DFT results

free pair of neutral potassium and vanadium atoms, lowest electronic state found, head-on collision, by centre-of-mass energy by scalar-relativistic r2SCAN (remark: not checked against measurements) -> distance of closest approach (at 1000 eV) 0.4807 Å, distance of closest approach (at 3000 eV) 0.3195 Å
free pair of neutral fluorine and silicon atoms, lowest electronic state found, head-on collision, by centre-of-mass energy by scalar-relativistic Hartree-Fock (remark: not checked against measurements) -> distance of closest approach (at 1 eV) 1.213 Å, distance of closest approach (at 3 eV) 1.172 Å, distance of closest approach (at 10 eV) 1.077 Å, distance of closest approach (at 30 eV) 0.941 Å, distance of closest approach (at 100 eV) 0.753 Å, distance of closest approach (at 300 eV) 0.523 Å
an isolated pair of neutral Mn and Y atoms, lowest electronic state found, head-on collision, by centre-of-mass energy by scalar-relativistic MP2 (remark: not checked against measurements; less sure, as one determinant describes the pair poorly) -> distance of closest approach (at 300 eV) 0.799 Å
free pair of neutral manganese and rhenium atoms, lowest electronic state found, head-on collision, by centre-of-mass energy by scalar-relativistic CCSD(T) (remark: not checked against measurements; lacks spin-orbit coupling, which matters here) -> distance of closest approach (at 10 eV) 1.465 Å, distance of closest approach (at 30 eV) 1.273 Å
free pair of neutral palladium and hafnium atoms, lowest electronic state found, head-on collision, by centre-of-mass energy by scalar-relativistic ωB97M-V (remark: not checked against measurements) -> distance of closest approach (at 300 eV) 0.944 Å, distance of closest approach (at 1000 eV) 0.717 Å, distance of closest approach (at 3000 eV) 0.529 Å
free pair of neutral silver and lead atoms, lowest electronic state found, head-on collision, by centre-of-mass energy by scalar-relativistic r2SCAN (remark: not checked against measurements) -> distance of closest approach (at 300 eV) 1.020 Å, distance of closest approach (at 1000 eV) 0.764 Å, distance of closest approach (at 3000 eV) 0.561 Å
an isolated pair of neutral Si and Cd atoms, lowest electronic state found, head-on collision, by centre-of-mass energy by scalar-relativistic r2SCAN (remark: not checked against measurements) -> distance of closest approach (at 1000 eV) 0.539 Å, distance of closest approach (at 3000 eV) 0.3666 Å
free pair of neutral vanadium and zinc atoms, lowest electronic state found, head-on collision, by centre-of-mass energy by scalar-relativistic LDA (remark: not checked against measurements) -> distance of closest approach (at 1000 eV) 0.522 Å, distance of closest approach (at 3000 eV) 0.3641 Å
free pair of neutral niobium and rhodium atoms, lowest electronic state found, head-on collision, by centre-of-mass energy by scalar-relativistic Hartree-Fock (remark: not checked against measurements) -> distance of closest approach (at 3 eV) 1.827 Å, distance of closest approach (at 10 eV) 1.573 Å, distance of closest approach (at 30 eV) 1.366 Å, distance of closest approach (at 100 eV) 1.124 Å, distance of closest approach (at 300 eV) 0.908 Å, distance of closest approach (at 1000 eV) 0.680 Å
free pair of neutral potassium and gold atoms, lowest electronic state found, head-on collision, by centre-of-mass energy by scalar-relativistic r2SCAN (remark: not checked against measurements) -> distance of closest approach (at 1000 eV) 0.627 Å, distance of closest approach (at 3000 eV) 0.4416 Å
free pair of neutral aluminum and palladium atoms, lowest electronic state found, head-on collision, by centre-of-mass energy by scalar-relativistic CCSD(T) (remark: not checked against measurements) -> distance of closest approach (at 1000 eV) 0.521 Å, distance of closest approach (at 3000 eV) 0.3514 Å
free pair of neutral silicon and lutetium atoms, lowest electronic state found, head-on collision, by centre-of-mass energy by scalar-relativistic ωB97M-V (remark: not checked against measurements) -> distance of closest approach (at 1 eV) 1.926 Å, distance of closest approach (at 3 eV) 1.786 Å, distance of closest approach (at 10 eV) 1.557 Å, distance of closest approach (at 30 eV) 1.309 Å, distance of closest approach (at 100 eV) 1.037 Å, distance of closest approach (at 300 eV) 0.787 Å
free pair of neutral calcium and tungsten atoms, lowest electronic state found, head-on collision, by centre-of-mass energy by scalar-relativistic PBE0 (remark: not checked against measurements) -> distance of closest approach (at 300 eV) 0.842 Å, distance of closest approach (at 1000 eV) 0.611 Å, distance of closest approach (at 3000 eV) 0.435 Å
free pair of neutral iron and iridium atoms, lowest electronic state found, head-on collision, by centre-of-mass energy by scalar-relativistic LDA (remark: not checked against measurements) -> distance of closest approach (at 300 eV) 0.851 Å, distance of closest approach (at 1000 eV) 0.644 Å, distance of closest approach (at 3000 eV) 0.4685 Å
free pair of neutral chlorine and palladium atoms, lowest electronic state found, head-on collision, by centre-of-mass energy by scalar-relativistic LDA (remark: not checked against measurements) -> distance of closest approach (at 1000 eV) 0.560 Å, distance of closest approach (at 3000 eV) 0.3831 Å
free pair of neutral zirconium and rhodium atoms, lowest electronic state found, head-on collision, by centre-of-mass energy by scalar-relativistic ωB97M-V (remark: not checked against measurements) -> distance of closest approach (at 1000 eV) 0.675 Å, distance of closest approach (at 3000 eV) 0.478 Å
free pair of neutral iron and gallium atoms, lowest electronic state found, head-on collision, by centre-of-mass energy by scalar-relativistic LDA (remark: not checked against measurements) -> distance of closest approach (at 1000 eV) 0.534 Å, distance of closest approach (at 3000 eV) 0.3803 Å
free pair of neutral argon and indium atoms, lowest electronic state found, head-on collision, by centre-of-mass energy by scalar-relativistic LDA (remark: not checked against measurements) -> distance of closest approach (at 1000 eV) 0.586 Å, distance of closest approach (at 3000 eV) 0.3964 Å
free pair of neutral neon and cadmium atoms, lowest electronic state found, head-on collision, by centre-of-mass energy by scalar-relativistic r2SCAN (remark: not checked against measurements) -> distance of closest approach (at 1 eV) 2.101 Å, distance of closest approach (at 3 eV) 1.793 Å, distance of closest approach (at 10 eV) 1.491 Å, distance of closest approach (at 30 eV) 1.239 Å, distance of closest approach (at 100 eV) 0.963 Å, distance of closest approach (at 300 eV) 0.714 Å
free pair of neutral cesium and tantalum atoms, lowest electronic state found, head-on collision, by centre-of-mass energy by scalar-relativistic CCSD(T) (remark: not checked against measurements; lacks spin-orbit coupling, which matters here; less sure, as one determinant describes the pair poorly) -> distance of closest approach (at 3 eV) 2.179 Å, distance of closest approach (at 10 eV) 1.883 Å
free pair of neutral sulfur and iodine atoms, lowest electronic state found, head-on collision, by centre-of-mass energy by scalar-relativistic PBE0 (remark: not checked against measurements) -> distance of closest approach (at 1 eV) 1.846 Å, distance of closest approach (at 3 eV) 1.768 Å, distance of closest approach (at 10 eV) 1.612 Å, distance of closest approach (at 30 eV) 1.402 Å, distance of closest approach (at 100 eV) 1.112 Å, distance of closest approach (at 300 eV) 0.832 Å
an isolated pair of neutral Fe and Re atoms, lowest electronic state found, head-on collision, by centre-of-mass energy by scalar-relativistic Hartree-Fock (remark: not checked against measurements; lacks spin-orbit coupling, which matters here) -> distance of closest approach (at 10 eV) 1.695 Å, distance of closest approach (at 30 eV) 1.338 Å, distance of closest approach (at 100 eV) 1.063 Å
system of two uncharged Hg atoms in free space, lowest electronic state found, head-on collision, by centre-of-mass energy by scalar-relativistic Hartree-Fock (remark: not checked against measurements) -> distance of closest approach (at 1 eV) 2.607 Å, distance of closest approach (at 3 eV) 2.255 Å, distance of closest approach (at 10 eV) 1.923 Å, distance of closest approach (at 30 eV) 1.640 Å, distance of closest approach (at 100 eV) 1.336 Å, distance of closest approach (at 300 eV) 1.067 Å
free pair of neutral beryllium and xenon atoms, lowest electronic state found, head-on collision, by centre-of-mass energy by scalar-relativistic MP2 (remark: not checked against measurements) -> distance of closest approach (at 1000 eV) 0.3822 Å, distance of closest approach (at 3000 eV) 0.2369 Å